First-principles data

r²SCAN+rVV10 run on zinc-doped cubic rocksalt Al0.67Sc0.33N (12.5% of cation sites) with a compensating nitrogen deficiency of 4.17% of the N sites, σ = 0, single SQS configuration, Al26Sc16Zn6N46 (remark: this method missed its lab check) finished: ΔE vs. wurtzite (B4) = 72.4 meV per formula unit
DFT-PBEsol run on planar-constrained hexagonal h-GaN with 12.5% of the cations replaced by Mg and 12.5% by Ti, σ = 0, single SQS configuration, Ga36Mg6Ti6N48 (remark: not checked against measurements) finished: ΔE vs. wurtzite (B4) = 274.0 meV per formula unit
DFT-r2SCAN run on Ga0.75Sc0.25N in the flat-layer P6_3/mmc-type hexagonal structure (planarity imposed), 8.33% of cation sites occupied by Y, σ = 0, single SQS configuration, Ga32Sc12Y4N48 (remark: not checked against measurements) finished: ΔE vs. wurtzite (B4) = 229.4 meV per formula unit
r²SCAN+rVV10 run on zinc-blende-type AlN alloyed with In at a cation fraction of 16.7%, σ = 0, single SQS configuration, Al40In8N48 (remark: not checked against measurements) finished: ΔE vs. wurtzite (B4) = -13.2 meV per formula unit
DFT (LDA) run on GaN with 18.8% cation-site Hf doping compensated by 6.25% cation-site vacancies in the layered-hexagonal (h-BN-type) phase, layers held planar, σ = 0, single SQS configuration, Ga36Hf9N48 (remark: not checked against measurements) finished: ΔE vs. wurtzite (B4) = 222.1 meV per formula unit
DFT-PBEsol run on zinc-blende-type Al0.75Sc0.25N alloyed with Lu at a cation fraction of 2.08%, σ = 0, single SQS configuration, Al35Sc12LuN48 (remark: not checked against measurements) finished: ΔE vs. wurtzite (B4) = 99.5 meV per formula unit
r²SCAN+rVV10 run on rock salt AlN with Mg on 12.5% of the cation sites and Hf on 12.5% of the cation sites, stress-free, one quasi-random Al36Mg6Hf6N48 cell (remark: this method missed its lab check) finished: ΔE vs. wurtzite (B4) = 153.7 meV per formula unit
DFT-PBEsol run on rock salt Al0.75Sc0.25N with Be on 12.5% of the cation sites and compensating vacancies on 4.17% of the N sites, stress-free, one quasi-random Al30Sc12Be6N46 cell (remark: the same calculation in r2SCAN+rVV10 missed its lab check) finished: ΔE vs. wurtzite (B4) = 55.2 meV per formula unit